## YBr3 [R-3]
BEEF-vdW results
calculated energy gap: 4.06 eV

## tantalum zirconium titanium nitride Ta2ZrTiN4 [#156]
HSEsol results
calculated energy gap: 0.00 eV

## intermetallic Mo2W7 [#164], on the lattice of Ti2W7
HSEsol results
density of electronic states g(E) within roughly 0.2 eV on either side of the Fermi level: 0.304 states/eV per atom

## praseodymium iron silicide PrFeSi [#129]
EV93 results
density of electronic states g(E) within roughly 0.2 eV on either side of the Fermi level: 2.265 states/eV per atom
largest local magnetic moment (spin contribution): 0.024 Bohr magnetons

## rutile-type IrO2
HISS+SOC results
lowest optical phonon frequency at Γ (imaginary shown as negative): -91.55 cm⁻¹

## intermetallic V4MoAl [#123]
HISS results
density of electronic states g(E) within roughly 0.2 eV on either side of the Fermi level: 0.531 states/eV per atom

## La2SbSe [#12]
HISS results
calculated energy gap: 0.00 eV

## K2C4N4IBr [#12]
PBE0+SOC results
remark: doubtful: it includes the strain energy of another functional's geometry
mixing enthalpy with respect to C2/m KC2N2I and C2/m KC2N2Br: 0.690 meV/atom